Relaxed structures from a DFT study of the reaction Ge-Se + H2 → Ge-H + H-Se of one molecule with one Ge-Se bond in amorphous GeSe

They can include metastable forms, forms that only their symmetry keeps from distorting, and reference structures, such as a clean host or a free molecule. Many lattices were held, and may come from another functional. Learned potentials proposed many of the starting structures, and made any amorphous part.

A cell of the film with the gas or its products, at a minimum along the reaction's path (52 Ge, 2 H and 52 Se atoms), relaxed in r2SCAN+rVV10:
106
Lattice="14.0916 0.0484 0.2731 0.0524 14.2498 0.4409 0.2779 0.4466 14.1601" pbc="T T T"
Se 6.071 2.263 0.346
Se 13.589 0.677 0.411
Se 2.887 1.621 0.386
Se 10.576 6.509 0.524
Ge 3.327 6.848 0.808
Ge 0.72 2.557 0.867
Ge 0.763 6.527 0.854
Se 8.658 13.677 0.998
Ge 8.083 3.459 1.214
Se 2.107 10.87 1.41
Se 11.416 3.459 1.754
Ge 8.811 1.205 2.06
Ge 3.373 8.979 2.237
Ge 4.527 1.66 2.407
Ge 8.576 11.761 2.541
Se 3.664 5.274 2.748
Ge 6.039 6.437 2.723
Se 5.597 9.826 2.68
Se 4.551 13.419 2.734
Ge 13.181 6.643 2.992
Se 12.693 8.968 3.055
Ge 10.988 1.548 3.152
Se 0.564 2.707 3.235
Se 0.71 13.187 3.172
Se 8.933 8.059 3.411
Se 7.422 4.363 3.463
Ge 11.531 4.919 3.607
Ge 13.286 0.717 3.755
Ge 6.617 12.93 3.789
Se 7.38 0.885 4.033
Se 10.394 12.615 4.101
Ge 9.296 5.831 4.168
Se 2.363 8.515 4.465
Se 0.255 5.986 4.794
Ge 5.817 9.391 5.022
Se 3.17 0.757 5.179
Ge 3.3 6.189 5.152
Se 5.806 6.865 5.187
Se 10.376 2.141 5.379
Ge 12.102 8.969 5.377
Ge 8.312 9.322 5.395
Ge 1.377 13.307 5.461
Ge 12.817 3.953 5.551
Ge 10.353 10.75 5.634
Se 13.458 0.273 6.097
Se 13.891 10.412 6.138
Se 6.282 12.243 6.102
Ge 3.648 9.707 6.2
Ge 9.167 14.173 6.171
Ge 9.069 5.863 6.61
Ge 1.771 2.244 6.758
Ge 13.091 7.223 6.997
Ge 2.602 11.825 7.061
Se 11.388 5.334 7.249
Ge 4.436 13.514 7.159
Se 8.825 8.1 7.377
Se 3.926 3.366 7.605
Se 10.647 11.696 7.829
Se 7.327 0.788 7.911
Ge 7.641 4.18 7.874
Se 4.071 8.31 8.048
Ge 12.914 10.918 8.241
Ge 2.004 6.917 8.299
Se 1.607 0.478 8.58
Se 10.996 0.608 8.803
Ge 1.078 11.291 8.981
Se 13.628 3.707 9.162
Ge 5.044 14.543 9.385
Ge 9.59 4.019 9.491
Se 6.637 5.793 9.537
Se 12.551 8.92 9.527
Ge 0.89 8.847 9.608
Ge 8.772 0.616 9.715
Ge 11.588 2.69 9.819
Ge 3.123 3.664 9.783
Se 5.322 12.075 9.826
Ge 1.075 2.237 10.071
Se 2.96 5.901 10.37
Ge 8.809 9.726 10.469
Se 10.382 6.001 10.588
Ge 8.318 7.206 10.755
Se 8.48 2.585 11.251
Se 4.648 2.646 11.356
Ge 0.897 12.122 11.351
Ge 6.59 4.249 11.566
Se 8.836 12.972 11.576
Ge 6.602 12.117 11.776
Ge 1.163 9.71 11.953
Se 12.962 13.312 12.076
Ge 13.708 1.25 12.183
Se 11.722 2.495 12.181
Se 6.98 9.82 12.165
H 1.849 6.934 12.254
Se 2.577 13.47 12.327
Se 10.538 9.62 12.372
Se 3.538 9.695 12.355
Ge 12.118 7.618 12.602
H 2.211 7.401 12.714
Se 7.637 6.741 13.116
Ge 9.62 5.137 13.44
Ge 4.38 4.064 13.595
Ge 3.615 11.757 13.584
Se 0.677 4.917 13.665
Se 5.731 12.836 13.882
Se 13.92 8.882 14.103
Ge 8.926 8.788 14.164

A cell of the film with the gas or its products, at a minimum along the reaction's path (52 Ge, 2 H and 52 Se atoms), relaxed in r2SCAN+rVV10:
106
Lattice="14.0916 0.0484 0.2731 0.0524 14.2498 0.4409 0.2779 0.4466 14.1601" pbc="T T T"
Se 6.125 2.274 0.395
Se 13.629 0.689 0.452
Se 2.948 1.602 0.453
Se 10.502 6.586 0.628
Ge 0.861 6.519 0.815
Ge 3.405 6.893 0.759
Ge 0.784 2.56 0.9
Se 8.693 13.703 1.037
Ge 8.117 3.474 1.27
Se 2.149 10.881 1.468
Se 11.484 3.479 1.769
Ge 8.863 1.225 2.103
Ge 3.422 8.987 2.259
Ge 4.593 1.659 2.473
Ge 8.626 11.781 2.574
Se 3.73 5.318 2.737
Se 5.649 9.828 2.707
Ge 6.105 6.471 2.753
Se 4.613 13.422 2.797
Ge 13.277 6.663 2.983
Se 12.777 8.987 3.049
Ge 11.046 1.579 3.188
Se 0.792 13.25 3.232
Se 0.618 2.758 3.268
Se 9.005 8.085 3.434
Se 7.475 4.39 3.509
Ge 11.6 4.958 3.607
Ge 13.35 0.767 3.814
Ge 6.682 12.945 3.848
Se 7.436 0.907 4.078
Se 10.464 12.627 4.104
Ge 9.363 5.857 4.192
Se 2.423 8.532 4.489
Se 0.319 6.02 4.812
Ge 3.354 6.196 5.148
Ge 5.873 9.399 5.051
Se 5.865 6.885 5.221
Se 3.261 0.836 5.263
Se 10.429 2.193 5.411
Ge 12.176 8.994 5.37
Ge 8.371 9.341 5.411
Ge 1.469 13.392 5.514
Ge 12.876 3.997 5.559
Ge 10.415 10.765 5.628
Se 13.946 10.454 6.149
Se 13.54 0.33 6.16
Ge 3.705 9.736 6.232
Se 6.347 12.258 6.16
Ge 9.235 14.215 6.221
Ge 9.137 5.886 6.633
Ge 1.82 2.303 6.872
Ge 13.153 7.26 7.009
Ge 2.662 11.868 7.09
Ge 4.511 13.545 7.204
Se 11.458 5.368 7.272
Se 8.887 8.125 7.398
Se 3.855 3.622 7.787
Se 10.689 11.709 7.826
Se 7.391 0.792 7.905
Ge 7.682 4.191 7.858
Se 4.131 8.37 8.104
Ge 12.96 10.957 8.249
Ge 2.092 6.933 8.405
Se 1.793 0.55 8.704
Se 11.034 0.536 8.839
Ge 5.035 0.353 8.98
Ge 1.118 11.339 8.996
Se 13.645 3.583 9.089
Ge 9.614 3.984 9.49
Se 6.676 5.792 9.542
Ge 0.928 8.892 9.578
Se 12.584 8.974 9.561
Ge 8.805 0.577 9.723
Ge 11.606 2.634 9.821
Se 5.285 12.13 9.867
Ge 3.076 3.856 9.987
Ge 1.105 2.285 10.168
Ge 8.859 9.724 10.473
Se 10.423 5.955 10.601
Se 2.945 6.106 10.626
Ge 8.376 7.19 10.754
H 13.491 6.198 10.923
H 14.227 6.09 11.019
Se 8.498 2.553 11.241
Se 4.643 2.73 11.439
Ge 0.929 12.095 11.394
Ge 6.648 4.256 11.584
Se 8.84 12.937 11.592
Ge 6.602 12.092 11.791
Ge 1.216 9.656 11.94
Se 6.943 9.774 12.08
Se 13.001 13.3 12.132
Ge 13.727 1.251 12.228
Se 11.741 2.493 12.19
Se 3.562 9.618 12.423
Se 2.607 13.429 12.388
Se 10.478 9.732 12.464
Ge 11.975 7.691 12.67
Se 7.651 6.728 13.105
Ge 9.657 5.158 13.529
Ge 3.644 11.71 13.631
Ge 4.405 4.076 13.702
Se 0.805 4.901 13.65
Se 5.773 12.769 13.924
Se 13.977 8.81 14.058
Ge 8.798 8.837 14.17

A cell of the film with the gas or its products, at a minimum along the reaction's path (52 Ge, 2 H and 52 Se atoms), relaxed in r2SCAN+rVV10:
106
Lattice="14.0916 0.0484 0.2731 0.0524 14.2498 0.4409 0.2779 0.4466 14.1601" pbc="T T T"
Se 13.588 0.6 0.429
Se 2.843 1.573 0.421
Se 6.026 2.148 0.392
Se 10.568 6.154 0.407
Ge 3.139 6.872 0.678
Ge 0.604 6.508 0.827
Ge 0.672 2.513 0.898
Se 2.195 10.789 0.977
Se 8.674 13.605 0.978
Ge 8.017 3.352 1.227
Se 11.425 3.339 1.761
Ge 8.811 1.12 2.059
Ge 3.331 8.96 2.113
Ge 4.464 1.574 2.456
Ge 8.526 11.672 2.495
Se 3.591 5.305 2.569
Ge 6.025 6.446 2.648
Se 5.545 9.769 2.62
Se 4.474 13.336 2.769
Ge 13.091 6.547 3.023
Ge 10.998 1.422 3.142
Se 12.558 8.866 3.09
Se 0.831 13.104 3.231
Se 0.531 2.622 3.271
Se 7.317 4.308 3.436
Se 8.831 7.96 3.384
Ge 11.455 4.803 3.617
Ge 13.308 0.59 3.752
Ge 6.571 12.854 3.778
Se 7.348 0.81 4.005
Se 10.388 12.472 4.011
Ge 9.211 5.731 4.158
Se 2.271 8.547 4.347
Se 0.188 5.926 4.795
Ge 3.186 6.199 4.99
Ge 5.738 9.332 4.981
Se 5.712 6.819 5.109
Se 3.2 0.754 5.321
Se 10.372 2.012 5.356
Ge 12.075 8.916 5.432
Ge 8.241 9.26 5.361
Ge 1.425 13.299 5.535
Ge 12.749 3.891 5.584
Ge 10.297 10.674 5.613
Se 13.845 10.41 6.126
Se 6.256 12.176 6.104
Ge 9.132 14.047 6.119
Ge 3.554 9.645 6.174
Se 13.514 14.461 6.549
Ge 8.962 5.798 6.601
Ge 1.72 2.304 6.84
Ge 13.033 7.164 7.048
Ge 2.579 11.769 7.139
Ge 4.451 13.446 7.244
Se 11.294 5.305 7.253
Se 8.697 8.036 7.355
Se 7.49 0.853 7.778
Se 3.718 3.641 7.785
Se 10.575 11.692 7.786
Ge 7.505 4.169 7.935
Se 3.942 8.187 7.981
Ge 12.847 10.922 8.219
Ge 1.843 6.841 8.424
Se 1.577 0.576 8.653
Se 11.149 0.691 8.733
Ge 5.214 0.325 8.931
Ge 1.005 11.211 9.031
Se 13.607 3.819 9.275
Se 12.415 8.872 9.403
Ge 9.517 4.004 9.492
Ge 8.922 0.646 9.615
Se 6.496 5.799 9.621
Ge 0.721 8.788 9.639
Se 5.786 12.186 9.819
Ge 11.578 2.749 9.853
Ge 2.991 3.831 10.006
Ge 1.02 2.29 10.179
Se 10.202 6.02 10.575
Ge 8.879 9.735 10.554
Se 2.674 6.058 10.661
Ge 8.155 7.253 10.809
Se 8.423 2.519 11.202
Se 4.593 2.728 11.437
Ge 0.957 11.948 11.436
Se 9.15 13.072 11.542
Ge 6.586 4.244 11.62
Se 4.138 10.112 11.649
Ge 6.938 12.298 11.866
Ge 0.945 9.446 12.041
Se 13.022 13.197 12.15
Ge 13.663 1.189 12.211
Se 11.64 2.392 12.207
Se 2.644 13.464 12.161
Se 10.684 9.342 12.308
Ge 12.145 7.237 12.509
Se 7.373 10.071 12.489
H 4.11 9.035 12.677
H 2.102 8.75 12.766
Se 7.534 6.807 13.194
Ge 3.879 11.834 13.314
Ge 9.354 5.007 13.35
Se 0.731 4.867 13.648
Ge 4.353 4.034 13.722
Se 5.856 13.07 13.847
Se 13.552 8.706 14.099
Ge 9.184 8.648 14.23

A cell of the film after the reaction (52 Ge, 2 H and 52 Se atoms), relaxed in r2SCAN+rVV10:
106
Lattice="14.0916 0.0484 0.2731 0.0524 14.2498 0.4409 0.2779 0.4466 14.1601" pbc="T T T"
Se 13.548 0.499 0.4
Se 2.834 1.466 0.375
Se 5.996 2.172 0.415
Ge 0.765 6.313 0.762
Ge 3.304 6.666 0.782
Ge 0.667 2.391 0.855
Se 8.565 13.623 0.977
Ge 8.014 3.373 1.236
Se 2.07 10.743 1.167
Se 11.366 3.294 1.768
Ge 8.742 1.117 2.068
Ge 3.287 8.862 2.13
Ge 4.404 1.533 2.452
Ge 8.459 11.686 2.487
Se 5.496 9.712 2.623
Se 3.567 5.135 2.787
Ge 5.922 6.325 2.763
Se 4.406 13.291 2.814
Ge 13.12 6.494 2.88
Se 12.561 8.821 2.903
Ge 10.926 1.402 3.173
Se 0.501 2.613 3.219
Se 0.807 13.158 3.221
Se 8.778 7.949 3.369
Se 7.359 4.27 3.491
Ge 11.459 4.803 3.587
Ge 13.257 0.609 3.765
Ge 6.509 12.833 3.81
Se 7.245 0.819 3.998
Se 10.291 12.538 3.997
Ge 9.223 5.744 4.165
Se 2.236 8.463 4.378
Se 0.189 5.891 4.685
Ge 5.689 9.283 4.976
Ge 3.123 6.133 5.133
Se 5.669 6.786 5.219
Ge 12.005 8.922 5.236
Ge 8.18 9.27 5.337
Se 3.239 0.743 5.419
Se 10.309 2.028 5.375
Ge 10.224 10.689 5.515
Ge 1.419 13.359 5.514
Ge 12.752 3.909 5.561
Se 13.739 10.47 5.918
Se 13.452 0.243 6.121
Ge 3.506 9.637 6.14
Se 6.227 12.158 6.146
Ge 9.01 14.1 6.144
Ge 8.999 5.866 6.614
Ge 1.734 2.302 6.887
Ge 13.021 7.24 6.885
Ge 2.482 11.73 7.053
Se 11.34 5.362 7.242
Se 8.726 8.111 7.348
Ge 4.384 13.321 7.316
Se 10.501 11.741 7.672
Se 7.229 0.865 7.816
Se 3.737 3.608 7.826
Ge 7.505 4.323 7.995
Ge 12.746 10.917 8.021
Se 3.849 8.324 8.066
Ge 1.847 6.802 8.307
Se 1.535 0.585 8.707
Se 10.947 0.859 8.684
Ge 0.861 11.172 8.876
Se 12.226 8.844 9.134
Se 13.575 3.848 9.305
Ge 0.523 8.717 9.394
Ge 9.503 4.176 9.547
Ge 5.187 14.225 9.535
Ge 8.727 0.863 9.599
Se 6.513 5.987 9.668
Ge 11.516 2.837 9.88
Se 5.834 11.817 9.918
Ge 2.957 3.865 10.021
Ge 0.987 2.315 10.211
Se 2.599 6.101 10.612
Se 10.184 6.209 10.595
Ge 9.107 9.961 10.751
Ge 8.154 7.481 10.913
Se 8.351 2.743 11.235
Ge 0.788 11.903 11.274
Se 4.614 2.807 11.413
Se 8.982 13.377 11.593
Ge 6.517 4.451 11.668
Ge 0.824 9.45 11.725
H 2.325 9.179 11.939
Ge 6.86 12.365 11.94
Se 2.703 13.09 12.007
Se 12.93 13.232 12.028
Ge 13.609 1.188 12.193
Se 11.58 2.386 12.216
Ge 12.361 7.139 12.337
Se 10.996 9.321 12.316
Se 4.508 9.46 12.771
Se 7.983 10.516 12.901
H 5.975 9.738 13.048
Ge 9.327 5.067 13.317
Se 7.689 7.014 13.34
Ge 3.813 11.62 13.515
Se 0.699 4.712 13.574
Ge 4.292 3.986 13.724
Se 5.664 13.106 13.877
Se 13.875 8.561 13.966
Ge 9.635 8.569 14.344
Se 11.103 6.463 14.429
